{"formula": "Cs2SeCl4Br2", "sg": "I4/mmm", "xc": "WC", "mean electron mass [electron masses]": 0.48}
{"formula": "Ti2Sn3S7Se3", "sg": "P3m1", "xc": "SCAN+rVV10", "mean electron mass [electron masses]": 1.04}
{"formula": "ordered Sr0.75Ca0.25S", "sg": "P4/mmm", "xc": "DFT (r2SCAN)", "remark": "doubtful", "mean electron mass [electron masses]": 0.42}
{"formula": "GaCuSiSe4", "sg": "I-4", "xc": "DFT (r2SCAN)", "mean electron mass [electron masses]": 0.22}
{"formula": "Rb2KTlCl4 (rubidium potassium thallium chloride)", "sg": "P2/m", "xc": "DFT (PBEsol)", "mean electron mass [electron masses]": 0.62}
{"formula": "CdAl4As4Te", "sg": "R3m", "xc": "DFT (r2SCAN)", "mean electron mass [electron masses]": 0.34}
{"formula": "Al4In3P4As3", "sg": "R3m", "xc": "DFT (PBEsol)", "mean electron mass [electron masses]": 0.36}
{"formula": "MgSc2SnN4 (magnesium scandium tin nitride)", "sg": "I-42m", "xc": "TASK", "mean electron mass [electron masses]": 0.40}
{"formula": "ordered PbS0.2Se0.8", "sg": "R3m", "xc": "HISS", "mean electron mass [electron masses]": 0.39}
{"formula": "MnReGa2Si2 (manganese rhenium gallium silicide)", "sg": "Imma", "xc": "SOGGA11", "mean electron mass [electron masses]": 0.89}
{"formula": "RbSrRhF6", "sg": "P312", "xc": "DFT (r2SCAN)", "remark": "doubtful", "mean electron mass [electron masses]": 4.56}
{"formula": "ZnZrO3 (zinc zirconium oxide)", "sg": "Pnma", "xc": "r²SCAN-L", "mean electron mass [electron masses]": 0.45}